Calculated properties

* ligand-exchange pathway from CoCl2 + Zn(C2H5)2 to Co(C2H5)Cl + Zn(C2H5)Cl in the gas phase: ωB97X-D3(BJ) Co-C distance (new bond in the first product) 1.95 Å, Co-C Mayer bond order (new bond in the first product) 1.02, Hirshfeld charge on the Co in the first product 0.49 e, Zn-Cl distance (new bond in the second product) 2.11 Å, Zn-Cl Mayer bond order (new bond in the second product) 1.02, Hirshfeld charge on the Zn in the second product 0.50 e